Computed values

Calculations on C on Ga's site in Ga3AlP4 (P-43m) (an ordered alloy) with DD-RSH-CAM (remark: this method missed its lab check) yield an ε(-1/+1) − E_v of 1.64 eV and an E_c − ε(-1/+1) of 0.74 eV.
With DD-RSH-CAM, we obtain for Gd on Zn's site in ZnTe (F-43m) (remark: spin-orbit coupling matters here, and is left out; this method missed its lab check; 4f levels left out) an ε(0/+1) − E_v of 2.15 eV, an E_c − ε(0/+1) of 0.66 eV, an ε(-1/0) − E_v of 2.53 eV and an E_c − ε(-1/0) of 0.27 eV.
With DD-RSH-CAM + a hydrogenic model with r2SCAN's band mass, we obtain for bismuth-site beryllium (BeBi) in BiSbTe3 (P2/m, #10) (ordered alloy) (remark: an unsure finite-size correction; spin-orbit coupling matters here, and is left out; this method missed its lab check) an ε(-1/0) − E_v of 0.00 eV and an E_c − ε(-1/0) of 0.47 eV.
Calculations on oxygen-site boron (BO) in ordered Mg0.5Zn0.5O (Pmc2_1, #26) (ordered alloy, substitution at a 2a site surrounded by 2 magnesium and 2 zinc atoms, on average 1.98 Å away) with G0W0 from r2SCAN + r2SCAN relaxation energies (remark: the host's gap may be too narrow; not converged with the cell's size; not checked against measurements) yield an ε(+1/+2) − E_v of 3.35 eV.
With HISS, we obtain for Sc on Al's site next to a vacancy of Al in wurtzite AlN (P63mc) (net spin 3 μB at charge 0 and 2 μB at charge -1) (remark: the spin is unsure; this method missed its lab check) an ε(-1/0) − E_v of 2.23 eV and an E_c − ε(-1/0) of 4.39 eV.
Calculations on gallium-site niobium (NbGa) in CuAu-I ordered In0.5Ga0.5As (P-4m2, #115) (ordered alloy, ground-state structure in each charge state) with DD-r2SCAN (remark: not checked against measurements) yield an ε(0/+1) − E_v of 0.39 eV, a pressure coefficient of the (+1/0) charge transition level with respect to the valence band edge of -3 meV/GPa and a pressure coefficient of the (+1/0) transition level relative to the conduction band, as depth below the CBM of 103 meV/GPa.
With HISS, we obtain for hafnium-site nickel (NiHf) in zircon-type HfSiO4 (M_tot = 3 μ_B at q = -1, M_tot = 2 μ_B at q = -2) (remark: this method missed its lab check) an ε(-2/-1) − E_v of 1.85 eV and an E_c − ε(-2/-1) of 6.35 eV.
With HSE06, we obtain for Mo on C's site in Si2CN4 (Aea2) (remark: less sure for a partly filled d or f shell; the carriers may be the host's own; a charge may not be stable; the host's gap may be too narrow) an ε(-3/-2) − E_v of 4.89 eV and an E_c − ε(-3/-2) of 0.89 eV.